DFT results

Pd₂ICl₃ (P1), temperature: 300, bands: hse06, doping: 19; Boltzmann transport at a constant relaxation time (r2SCAN's bands fitted to HSE06's, with spin-orbit coupling); Seebeck coefficient at 300 K and an electron concentration of 10¹⁹ cm⁻³ in the constant relaxation time approximation: -253 μV/K; conductivity effective mass m*<sub>c</sub> for 10¹⁹ cm⁻³ n-type doping at 300 K: 0.58 m0; Fermi surface complexity factor at an electron concentration of 10¹⁹ cm⁻³ and 300 K: 1.3; maximum n-type power factor at 300 K (τ = 10 fs): 5.5 μW/(cm K²); (S²σ)_max for electron doping along the highest-PF axis (CRTA, τ = 10 fs, T = 300 K): 8.1 μW/(cm K²); ratio of the maximum n-type power factor along the best axis to the worst-axis power factor at the same carrier concentration and 300 K: 2.7
Te3S (P3121), temperature: 300, doping: 19; a constant relaxation time in r2SCAN with spin-orbit coupling; Seebeck coefficient at 300 K and an electron concentration of 10¹⁹ cm⁻³ in the constant relaxation time approximation: -315 μV/K; S (p = 10¹⁹ cm⁻³, T = 300 K, constant τ): 422 μV/K
tetragonal BaAgTeCl (No. 129), temperature: 300, bands: hse06, doping: 19; Boltzmann transport at a constant relaxation time (r2SCAN's bands fitted to HSE06's, with spin-orbit coupling); Seebeck coefficient at 300 K and an electron concentration of 10¹⁹ cm⁻³ in the constant relaxation time approximation: -185 μV/K; conductivity effective mass m*<sub>c</sub> for 10¹⁹ cm⁻³ n-type doping at 300 K: 0.35 m0; Fermi surface complexity factor at an electron concentration of 10¹⁹ cm⁻³ and 300 K: 1.2; maximum n-type power factor at 300 K (τ = 10 fs): 2.9 μW/(cm K²); (S²σ)_max for electron doping along the highest-PF axis (CRTA, τ = 10 fs, T = 300 K): 3.8 μW/(cm K²); ratio of the maximum n-type power factor along the best axis to the worst-axis power factor at the same carrier concentration and 300 K: 3.1
Bi2MgI2 (R-3m), temperature: 300, bands: hse06, doping: 19; Boltzmann transport at a constant relaxation time (r2SCAN's bands fitted to HSE06's, with spin-orbit coupling); Seebeck coefficient at 300 K and an electron concentration of 10¹⁹ cm⁻³ in the constant relaxation time approximation: -176 μV/K; conductivity effective mass m*<sub>c</sub> for 10¹⁹ cm⁻³ n-type doping at 300 K: 0.18 m0; Fermi surface complexity factor at an electron concentration of 10¹⁹ cm⁻³ and 300 K: 2.9; maximum n-type power factor at 300 K (τ = 10 fs): 32.3 μW/(cm K²); (S²σ)_max for electron doping along the highest-PF axis (CRTA, τ = 10 fs, T = 300 K): 41.9 μW/(cm K²); ratio of the maximum n-type power factor along the best axis to the worst-axis power factor at the same carrier concentration and 300 K: 3.3
orthorhombic BeO (No. 58), temperature: 300, bands: hse06, doping: 19; Boltzmann transport at a constant relaxation time (r2SCAN's bands fitted to HSE06's, with spin-orbit coupling); Seebeck coefficient at 300 K and an electron concentration of 10¹⁹ cm⁻³ in the constant relaxation time approximation: -231 μV/K; conductivity effective mass m*<sub>c</sub> for 10¹⁹ cm⁻³ n-type doping at 300 K: 0.59 m0; Fermi surface complexity factor at an electron concentration of 10¹⁹ cm⁻³ and 300 K: 1.0; maximum n-type power factor at 300 K (τ = 10 fs): 3.1 μW/(cm K²); (S²σ)_max for electron doping along the highest-PF axis (CRTA, τ = 10 fs, T = 300 K): 3.3 μW/(cm K²); ratio of the maximum n-type power factor along the best axis to the worst-axis power factor at the same carrier concentration and 300 K: 1.1
AgAl2PSe2 (I-4m2), temperature: 300, doping: 19; a constant relaxation time in r2SCAN with spin-orbit coupling; Seebeck coefficient at 300 K and an electron concentration of 10¹⁹ cm⁻³ in the constant relaxation time approximation: -164 μV/K; S (p = 10¹⁹ cm⁻³, T = 300 K, constant τ): 482 μV/K